Simulation summary

crystal, symmetry, system, method, remark, result, experimental value
As3In5P2, R3m, -, r2SCAN+rVV10, doubtful: it includes the strain energy of another functional's geometry, formation energy from the elements -0.34 eV per atom, -
LiNaS2, P63/mmc, -1.5% biaxial strain in the (0001) plane, revTPSS, -, "total energy per atom referenced to zero strain 2.329 meV/atom; average in-plane normal stress (+ tensile, − compressive) -1.180 GPa", -
SnGeO2, Pmc21, -, rev-vdW-DF2, -, formation energy from the elements -1.33 eV per atom, -
Cd5S5SeZn, P2, "+3% uniaxial strain along [001], other dimensions held", DFT (LDA), -, mh* (harmonic average over directions) 0.224 m₀, -
MoN2W, P-6m2, P-6m2 order with 6% unlike pairs, DFT-PBEsol, -, computed band gap 0.00 eV, -
MgO4Zn3, P3m1, -1% biaxial strain in the (10-10) plane, DFT-PBEsol, -, cell length c 20.54 angstrom; ρ 5.022 g cm⁻³; mean distance to the closest neighbouring atom 1.967 angstrom; smallest first-neighbour distance of oxygen 1.955 angstrom; longest O bond length in the first coordination shell 1.983 angstrom; (10-10) out-of-plane strain 1.110 %, -
Hf2Se8VZr, P-3m1, -, PBE+D3(BJ), -, V/N 22.9 Å^3/atom, -
CdMgO4Zn2, P1, -, PBEsol+D3, -, V/N 13.3 Å^3/atom, -
As5B3Sb2, Fmm2, at 0.5 GPa, rev-vdW-DF2, -, V/N 19.2 Å^3/atom, -
MgO2Sn, P21/m, "+1% uniaxial strain along [010], other dimensions held", DFT-PBEsol, -, mean distance to the closest neighbouring atom 2.039 angstrom; smallest first-neighbour distance of magnesium 1.998 angstrom; longest Mg bond length in the first coordination shell 2.022 angstrom, -
rock-salt niobium carbide, Fm-3m, -, DFT (LDA), -, formation energy from the elements -0.63 eV per atom, "formation enthalpy = -141.4 kJ/mol, or -0.7328 eV/atom (cubic, 298 K)"
AgCrSSe, R3m, -, revPBE, doubtful: it includes the strain energy of another functional's geometry, formation energy from the elements -0.33 eV per atom, -